{"formula": "monoclinic SrAl2SiO6", "sg": "C2/c, #15", "xc": "r2SCAN meta-GGA", "electron DOS mass mde [m₀]": 0.46, "conduction band effective density of states Nc at 300 K [cm^-3]": 7.8e+18, "splitting between the lowest and second-lowest conduction bands [eV]": 2.21, "valence-band hole effective mass [m₀]": 2.9, "hole DOS effective mass [m₀]": 3.0, "valence band effective density of states Nv at 300 K [cm^-3]": 1.3e+20}
{"formula": "monoclinic SrCuIn", "sg": "C2/m, #12", "xc": "r2SCAN meta-GGA", "EFG tensor eigenvalue Vzz for Sr [×10²¹ V/m²]": 1.97, "asymmetry parameter of the electric field gradient at Sr": 0.13, "absolute value of the nuclear quadrupole coupling constant of strontium [MHz]": 14.5, "highest pure quadrupole resonance frequency of strontium [MHz]": 2.41, "EFG tensor eigenvalue Vzz for Cu [×10²¹ V/m²]": -3.21, "asymmetry parameter of the electric field gradient at Cu": 0.98}
{"formula": "cubic HfRhZnAl", "sg": "F-43m, #216", "xc": "r2SCAN meta-GGA", "density of states at the Fermi level with spin-orbit coupling [per eV per atom]": 0.30, "cohesive energy including spin-orbit coupling [eV atom⁻¹]": 4.75}
{"formula": "orthorhombic La2CoSe", "sg": "Cmcm, #63", "xc": "r2SCAN+rVV10", "mean net atomic charge of La from Bader analysis [e]": 1.35, "mean net atomic charge of Co from Bader analysis [e]": -1.15, "mean net atomic charge of Se from Bader analysis [e]": -1.54}
{"formula": "tetragonal ZrMnGa2", "sg": "P4/mmm, #123", "xc": "r2SCAN meta-GGA", "average QTAIM atomic volume of Zr [Å3]": 15.0, "average QTAIM atomic volume of Mn [Å3]": 14.9, "average QTAIM atomic volume of Ga [Å3]": 18.8}
{"formula": "monoclinic Sr2GaBr", "sg": "P21/m, #11", "xc": "HSE06 hybrid DFT", "computed smallest direct band-gap energy Eg,dir [eV]": 0.21, "computed fundamental gap including spin–orbit effects [eV]": 0.09, "computed direct band gap with SOC [eV]": 0.21}
{"formula": "Ba3Sb2Se7", "sg": "C2/c", "xc": "r2SCAN+rVV10 shifted to the HSE06 gap", "refractive index at 589 nm for light polarized along b": 3.03, "refractive index at 589 nm for light polarized at 36° to a": 3.06, "index of refraction at 589 nm for light polarized 16° from the c-axis": 3.52}
{"formula": "tetragonal YRhPtSi2", "sg": "P4/nmm, #129", "xc": "r2SCAN meta-GGA", "DOS(EF) [per eV per atom]": 0.30}
{"formula": "tetragonal YRh2Al9", "sg": "I41/amd, #141", "xc": "r2SCAN meta-GGA", "EFG tensor eigenvalue Vzz for Y [×10²¹ V/m²]": -2.70, "asymmetry parameter of the electric field gradient at Y": 0.00, "EFG tensor eigenvalue Vzz for Rh [×10²¹ V/m²]": 3.94, "asymmetry parameter of the electric field gradient at Rh": 0.24}
{"formula": "trigonal CaSn2Se3", "sg": "P-3m1, #164", "xc": "r2SCAN+rVV10", "valence-band separation Ev1 − Ev2 [eV]": 1.79}
{"formula": "orthorhombic CaCu6Al6", "sg": "Immm, #71", "xc": "r2SCAN meta-GGA", "σ_abs/V for a small spherical nanoparticle in water at λ = 400–700 nm [μm²/μm³]": 14, "σ_abs/V for a small spherical nanoparticle in water at λ = 700–1350 nm [μm²/μm³]": 4.0}
{"formula": "trigonal Hf4Ga2CN", "sg": "P-3m1, #164", "xc": "r2SCAN meta-GGA", "density of states at the Fermi level with spin-orbit coupling [per eV per atom]": 0.33}